Computed values

Within DFT (PBEsol), oxygen-deficient ferroelectric o-phase ZrO₂ (Pca2_1), uncompensated, O-site vacancy fraction 3.12% (-2% biaxially strained single-domain (111) film, Zr₃₂O₆₂ cell, axes 1 and 3 along the long axis and the fluorite-referenced polarization, respectively) (remark: not checked against measurements) is found to have an e33 of -2.54 C/m², an e31 of -1.10 C/m², an e32 of -1.90 C/m², an e15 of -0.14 C/m² and an e24 of 0.79 C/m². Within r2SCAN+rVV10, an interstitial proton attached to O at the 180° domain wall lying in the (010) plane of the polar o-phase (Pca2₁) of HfO₂ (unflipped tetragonal distortion, zero polar-layer shift across the wall, q = +1, defect at x = 0.25, y = 0.25, z = 0.25 of the nonpolar parent cell, 4-fold O site, areal density 1/(53 Å²) on the wall, wall migration with oxygen remaining in the same tetrahedral hole) (remark: not checked against measurements) is found to have a pristine-wall migration barrier for the same area of wall of 0.264 eV. a free-standing wurtzite (P6_3mc) AlN(0001) slab with 6 cation layers (2×2 in-plane supercell, A = 33 Å², 3 OH⁻ added to the positive termination and an equal number of H⁺ to the negative one) was studied in HSE06 on r2SCAN+rVV10 geometries (remark: not checked against measurements; sensitive to the arrangement of H; the k-mesh can miss a band edge), where its ionization energy I at the face with positive polarization charge equals 5.93 eV, its ionisation energy at the polarisation's negative face equals 4.32 eV, its E_vac − E_CBM at the positive polar face equals 2.40 eV, its electron affinity E_vac − E_C on the side with negative bound polarization charge equals 0.80 eV and its calculated band gap (counting any surface states) equals 3.52 eV. An O atom (bonded to 2 In and 2 Zn at 1.91 to 2.27 Å) in amorphous In-Ga-Zn-O (In:Ga:Zn = 5:1:3) (sample 2, generated by quenching, no defect introduced) was studied in HSE06 on r2SCAN geometries (remark: such values missed their lab check; a learned potential made the glass), where its nuclear quadrupole coupling constant C_Q of ¹⁷O equals 2.13 MHz. Within rev-vdW-DF2, the elementary step CH₃C(O)₂CHC(CH₂)O* + * → CH₃C(O)₂CHC(CH)O* + H* on Ru(101̄5) is found to have a length of the breaking C-H bond in the transition state of 1.67 Å, an absolute value of the transition-state imaginary frequency, frozen slab of 859 1/cm, a net Bader charge on the adsorbate in the activated complex of -1.82 e and a ΔZPE‡ (forward) of -0.18 eV. the (213̄0)-oriented 180° domain wall in GaN with the wurtzite structure (an IDB* broken by a kink at every 2.5 cells, which steps forward by shifting these kinks along, with both directions across the polar axis strained by +3%) was studied in r2SCAN+rVV10 (remark: not checked against measurements; small changes of the gap are unreliable), where its calculated band gap (of a single domain, on the supercell's k-mesh) equals 1.98 eV, its calculated band gap (with the walls, on the supercell's k-mesh) equals 1.95 eV, its valence-band edge shift with respect to the single domain equals 0.03 eV and its CBO relative to a single domain equals 0.01 eV. Within r2SCAN + T-matrix and Boltzmann transport, F at an interstitial site (Fᵢ) in zinc-blende BAs (net charge +1 per defect, number density 1 x 10^20/cm^3, scattering by free charge carriers excluded) (remark: this method missed its lab check on dopants that give free carriers; rough, as an atom is too loosely held to be harmonic; its structure depends on the supercell's size) is found to have a κ_lat(200 K) of 228 W/m-K, a κ_lat(400 K) of 144 W/m-K and a κ_lat(600 K) of 115 W/m-K. The reaction O-[C4H12NSi]* + Ru(dmpd)2 → O-Ru(dmpd)* + [C4H12NSi]dmpd (Ru(dmpd)2 = bis(2,4-dimethylpentadienyl)ruthenium) at a full inhibitor layer of bis(dimethylamino)dimethylsilane (bound by SiMe2(NMe2)2 + H* → SiC4H12N* + C2H7N; 2.1 per nm²) on a-SiO₂ (4.1 OH/nm²) (A = 1.45 nm², P = 10 Pa) was studied in transition-state theory on optB88-vdW//r2SCAN+rVV10 (remark: not checked against measurements; a higher saddle may lie on the way; a spectator ligand has slipped on or left its metal; one patch of a glass that a learned potential made; the slab has a lower form; with estimated vibrations), where its log10 of net reaction events per site per second at 150 °C, disregarding competing reactions equals -41.5, its log10 of net reaction events per site per second at 250 °C, disregarding competing reactions equals -33.9 and its log10 of net reaction events per site per second at 350 °C, disregarding competing reactions equals -28.7. Within RPBE//rev-vdW-DF2, SiCl3N(CH3)2 adsorbed on Si-terminated C49-TiSi2(021) (axes a < c < b) (remark: the same calculation in rev-vdW-DF2 missed its lab check) is found to have an adsorption energy, with more negative values meaning stronger binding of 0.32 eV and a formation energy w.r.t. CH₄(g), NH₃(g), SiH₄(g), HCl(g) and H₂(g) of 0.13 eV. An O atom (bonded to 1 In, 2 Ga and 1 Zn at 1.85 to 2.36 Å) in low-density amorphous structure of InGaZnO₄ at 5.24 grams per cubic centimetre (sample 3, generated by quenching, no defect introduced) was studied in r2SCAN meta-GGA (remark: such values missed their lab check; a learned potential made the glass), where its nuclear quadrupole coupling constant C_Q of ¹⁷O equals -3.06 MHz and its electric-field-gradient (EFG) asymmetry η equals 0.49. Within r2SCAN+rVV10, a surface Si atom (bonded to 4 Ni and Si, and to Cl of the adsorbate; 0.1 Å above the adsorbate-free surface's top heavy atom) beside reacted SiCl4 (split into Cl3Si (on Ni and Si) and Cl (on Si)) on bare NiSi(010), in the setting Pnma, whose b is the shortest axis (coverage 0.89 per nm²) (remark: the thin slab distorts; the surface is metastable, as it has a lower form; other products may be lower) is found to have a shortest Si–Ni bond length of 2.26 Å, a maximum Si–Ni bond length of 2.43 Å, a Si–Si bond length of 2.47 Å and a Si–Cl bond length to the adsorbate of 2.09 Å. Within PBE0-D3(BJ)//ωB97X-D3(BJ), free-electron attachment to gas-phase Fe(CO) producing the atomic iron anion and neutral CO (remark: not checked against measurements; a ground state's spin is unsure; the neutral has a lower form) is found to have a thermodynamic threshold energy at 0 K of 0.32 eV. Within LDA on r2SCAN+rVV10 geometries, the short-circuited Ru(0001)/Pca2_1-Hf₀.₅Zr₀.₅O₂(111)/Ru(0001) heterostructure (6 cation planes thick, ordered alloy, hcp Ru strained to fit the film, abrupt single-domain model, polarization counted from cubic fluorite, with 1/2 O removed and 1/2 N added for each outermost cation at its top interface, polarized toward the top interface) (remark: the same calculation in HSE06 missed its lab check) is found to have an electron barrier Φ_e at the interface with negative bound polarization charge of 1.47 eV, a φ_Bn at the interface where P points from the film into the electrode of 1.35 eV, a Φ_p (P pointing away from the interface) of 2.50 eV and a hole barrier height for polarization directed toward the interface of 2.62 eV. An ordered monolayer of the sulfonic acid C6H6O3S (R-SO3H → RSO3* + H*, R = phenyl, H* on a surface anion) on bare Cu2O(111) (4.84 molecules per nm², 3 per cell) was studied in r2SCAN+rVV10 on rev-vdW-DF2 geometries (remark: this kind of calculation missed its lab check; such changes were mostly too negative; a non-stoichiometric surface may be more stable; not every molecule is bonded to the surface; protons moved, so the layer isn't quite the equation's product; includes a rearrangement of the surface), where its coating-induced vacuum level shift without band bending equals -2.15 eV. Within LAK + Boltzmann transport with a constant mean free path, RhTe2 (Pa-3) (r2SCAN structure) (remark: not checked against measurements) is found to have an orbital MR (B ⊥ I, Bλ = 100 T nm, three-axis average) of 1.3 %, an orbital MR (B ⊥ I, Bλ = 1000 T nm, three-axis average) of 39 %, an orbital LMR at B × MFP = 100 T nm (mean of three axes) of 0.78 % and an orbital LMR at B × MFP = 1000 T nm (mean of three axes) of 25 %. Within ωB97M-V//r2SCAN+rVV10, the reaction H* + H* → H2(g) (recombinative desorption) at the two atoms of one dimer (Ga-H and P-H) on otherwise clean GaP(001) with the (2×4) mixed-dimer reconstruction (surface supercell of 2.36 nm²) (remark: r2SCAN+rVV10 missed its lab check on barriers; a higher saddle may lie on the way; the surface rearranged as it relaxed) is found to have an activation barrier of 1.66 eV and a reverse barrier from the adsorbed products of 1.12 eV. Within binary-encounter-Bethe (BEB) theory on Hartree-Fock orbitals with an ωB97M-V threshold, gaseous SeHMe (name: hydrido(methyl)selenium) (remark: not checked against measurements) is found to have a total electron-impact ionization cross section Q_ion(10 eV) of 0.270 Å², a total electron-impact ionization cross section Q_ion(12 eV) of 0.776 Å², a total electron-impact ionization cross section Q_ion(15 eV) of 1.81 Å², a total electron-impact ionization cross section Q_ion(20 eV) of 3.63 Å², a total electron-impact ionization cross section Q_ion(30 eV) of 5.97 Å² and a total electron-impact ionization cross section Q_ion(50 eV) of 7.59 Å². An In atom (bonded to 5 O; 3.79 Å from the defect) at interstitial H (charge +1; as a hydroxyl; nearest metals In at 2.5 Å, In at 2.6 Å, Zn at 2.7 Å, In at 2.8 Å and Zn at 2.8 Å) in amorphous In-Ga-Zn-O (In:Ga:Zn = 1:1:2) was studied in HSE06 on r2SCAN geometries (remark: such values missed their lab check, which had only other elements; a learned potential made the glass), where its ¹¹⁵In quadrupolar coupling constant C_Q equals 108 MHz. the reaction C2H5* → CH3CH* + H* on Si-terminated Mo5Si3(110) was studied in r2SCAN+rVV10//rev-vdW-DF2 (remark: the same calculation in rev-vdW-DF2 missed its lab check; the barrier may be too low, as DFT didn't follow the whole path), where its activation energy from the adsorbed reactant equals 0.86 eV. Within harmonic transition-state theory on rev-vdW-DF2, hydrogen abstraction from N₂H₄* by acac*, yielding NH₂NH* and Hacac*, on Rh(211) (Hacac: acetylacetone (enol), acac: acetylacetonate) (remark: this method missed its lab check on barriers; a lower minimum lies just before the saddle) is found to have a log10 of the forward rate constant in site⁻¹ s⁻¹ at 200 °C and unit coverages of 7.8, a log10 of the forward rate constant in site⁻¹ s⁻¹ at 300 °C and unit coverages of 8.4 and a log10 of the forward rate constant in site⁻¹ s⁻¹ at 400 °C and unit coverages of 8.8. Within PBEsol on rescaled r2SCAN geometries, B trapped at a vacancy of Al in Ti2AlC (P63/mmc) (B next to 4 Al and 4 Ti, including the vacancy's formation, B taken from B2H6 with release of H2, removed Al referred to the pure element) (remark: not checked against measurements) is found to have an E_sol (no ZPE) of 2.46 eV and an energy of solution corrected for zero-point vibrations using r2SCAN frequencies of 2.07 eV. the H-loss channel forming TiO⁻ in DEA to gaseous Ti(O)H was studied in PBE0-D3(BJ)//ωB97X-D3(BJ) (remark: not checked against measurements), where its thermodynamic threshold energy at 0 K equals 1.34 eV. Ge on Al's site in alpha-Al2O3 (R-3c) (charge -1) was studied in PBEsol (partly with r2SCAN force constants) + T-matrix (remark: not checked against measurements; the defect's scattering is probably a little low; a weak resonance can come from the cell's size), where its resonance frequency for phonon scattering equals 3.9 THz. Within HSE06 ΔSCF on r2SCAN geometries, an O atom (of a hydroxyl; neighbours In at 2.23 Å (which has 6 O), In at 2.28 Å (6 O), In at 2.38 Å (6 O), In at 2.58 Å (6 O); H at 0.970 Å; 0.97 Å from the defect) at interstitial H (charge +1; as a hydroxyl; nearest metals In at 2.5 Å, In at 2.5 Å, In at 2.6 Å, In at 2.7 Å and In at 2.8 Å) in amorphous In2O3 (remark: a learned potential made the glass; without the cell's charged background, about 0.2 eV higher per unit of positive charge) is found to have an O 1s chemical shift in binding energy, referenced to the average of all O sites in the defect-free film of 1.53 eV.